Calculated properties

* Y₂K₂Se₃ (R3̄m): r2SCAN+rVV10 E_form -1.74 eV/atom
* AuRuV₂ (P4/nmm): r²SCAN E_form -0.22 eV/atom
* Y4Ag2Sb (I-42d): r2SCAN+rVV10 E_form -0.48 eV/atom
* Mo₆AgTe₆ (C2/m): r2SCAN+D4 E_form -0.25 eV/atom
* K2Au3Si4O8 (P-1): r²SCAN E_form -2.07 eV/atom
* Hf₃BaN₄ (R3̄m): r²SCAN E_form -1.69 eV/atom
* Ti₂O₃ (C2/c): r2SCAN+U E_form -3.13 eV/atom; vs experiment: Ti2O3 (R-3c): formation enthalpy -1520.8 kJ/mol (298 K)
* NaCrF6 (R-3): r2SCAN+U E_form -2.55 eV/atom